Relaxed structures from a DFT study of a 5-layer stack of H-MoTe2 in AbA BcB AbA BcB CaC stacking; sites lettered from the bottom, anions in capitals

They can include metastable forms, forms that only their symmetry keeps from distorting, and reference structures, such as a clean host or a free molecule. Many lattices were held, and may come from another functional.

A free-standing sheet (5 Mo and 10 Te atoms), relaxed in r2SCAN+rVV10:
15
Lattice="3.0624 -1.7681 0 3.0624 1.7681 0 0 0 45" pbc="T T F"
Te 0 0 6.384
Mo 2.042 0 8.181
Te 0 0 9.981
Te 2.042 0 13.546
Mo 4.083 0 15.344
Te 2.042 0 17.143
Te 0 0 20.702
Mo 2.042 0 22.501
Te 0 0 24.3
Te 2.042 0 27.857
Mo 4.083 0 29.654
Te 2.042 0 31.454
Te 4.083 0 35.019
Mo 0 0 36.818
Te 4.083 0 38.616

A free-standing sheet (5 Mo and 10 Te atoms), relaxed in rev-vdW-DF2:
15
Lattice="3.0509 -1.7614 0 3.0509 1.7614 0 0 0 45" pbc="T T F"
Te 0 0 6.531
Mo 2.034 0 8.345
Te 0 0 10.165
Te 2.034 0 13.604
Mo 4.068 0 15.421
Te 2.034 0 17.239
Te 0 0 20.683
Mo 2.034 0 22.501
Te 0 0 24.32
Te 2.034 0 27.762
Mo 4.068 0 29.577
Te 2.034 0 31.397
Te 4.068 0 34.835
Mo 0 0 36.652
Te 4.068 0 38.468

A free-standing sheet (5 Mo and 10 Te atoms), relaxed in optB86b-vdW:
15
Lattice="3.047 -1.7592 0 3.047 1.7592 0 0 0 45" pbc="T T F"
Te 0 0 6.515
Mo 2.031 0 8.331
Te 0 0 10.151
Te 2.031 0 13.596
Mo 4.063 0 15.414
Te 2.031 0 17.232
Te 0 0 20.681
Mo 2.031 0 22.5
Te 0 0 24.319
Te 2.031 0 27.768
Mo 4.063 0 29.584
Te 2.031 0 31.405
Te 4.063 0 34.851
Mo 0 0 36.668
Te 4.063 0 38.485

A free-standing sheet (5 Mo and 10 Te atoms), relaxed in LDA:
15
Lattice="3.0005 -1.7324 0 3.0005 1.7324 0 0 0 45" pbc="T T F"
Te 0 0 6.815
Mo 2 0 8.614
Te 0 0 10.419
Te 2 0 13.749
Mo 4.001 0 15.551
Te 2 0 17.354
Te 0 0 20.696
Mo 2 0 22.5
Te 0 0 24.303
Te 2 0 27.646
Mo 4.001 0 29.446
Te 2 0 31.252
Te 4.001 0 34.583
Mo 0 0 36.385
Te 4.001 0 38.186
